DFT results

Crystal; Symmetry; System; Theory; Result
Ti2TaIr; P4/mmm; (110) surface, 4.4 Å film; PBEsol+DMFT; "largest lasting moment of a d shell in the paramagnet 0.161 μB; largest instantaneous moment of a d shell 1.597 μB; mass enhancement of the quasiparticles 1.138"
SrRuAlO6; P312; neutral O vacancy, 27-atom cell; PBEsol+DMFT; "largest lasting moment of a d shell in the paramagnet 1.310 μB; largest instantaneous moment of a d shell 1.997 μB"
Ti2Ta2Co; I4/mmm; point defect Co_Ta^×, 25-site supercell; PBEsol+DMFT; "largest lasting moment of a d shell in the paramagnet 0.291 μB; largest instantaneous moment of a d shell 1.625 μB"
FeSi2; Cmce; -; PBEsol+DMFT; "largest lasting moment of a d shell in the paramagnet 0.062 μB; largest instantaneous moment of a d shell 1.554 μB"